Computed values

When a Si atom (in C4H13N2O3Si; bonded to O and 2 N, and to O of the surface) of the adsorbed product of the step O-SiH(NMe2)2* + O3 → O-Si(NMe2)2(OOOH)* (earlier: SiH(NMe2)3 binds at O-H and loses NMe2 as HNMe2) on hydroxylated α-cristobalite SiO2(101) (single silanols, 4.9 OH/nm²) (adsorption density 0.61 nm⁻²) is calculated with r2SCAN+rVV10 (remark: the product may have lower forms), the Si-O bond distance is 1.67 Å, the minimum Si–N bond length is 1.68 Å, the maximum Si–N bond length is 1.73 Å, the adsorbate–substrate bond distance d(Si–O) is 1.63 Å and the z − z(top heavy atom of the adsorbate-free surface) is 1.6 Å.